Simulation summary

- Sn3PtS8 (space group P2/m), sheet, 1 layer: SevenNet-l3i5+D3(BJ) (machine-learned potential) cleaving energy 0.4 J/m2
- rhombohedral InSe, 2D form, 3L: HSE06+D3 cleaving energy 0.2 J/m2
- TaPtTe5 (space group Cmcm), sheet, 2 layers: r2SCAN+D3(BJ) cleaving energy 0.4 J/m2
- TlOCl (space group Pmmn), 2D form, 3L: HSE06+D3 cleaving energy 0.2 J/m2
- ordered MoSe₀.₅Te₁.₅ (space group Cm), 2D form, 1 layer thick: rVV10 cleaving energy 0.5 J/m2
- LaFAt₂ (space group R3m), 2D form, 4L: rVV10 cleaving energy 0.3 J/m2
- UB₂O₆ (space group C2), 2D form, 3L: MACE-MPA-0+D3(BJ) (machine-learned potential) cleaving energy 0.4 J/m2
- MgTe (space group R3̄m), 2D form, 2L: rVV10 cleaving energy 0.3 J/m2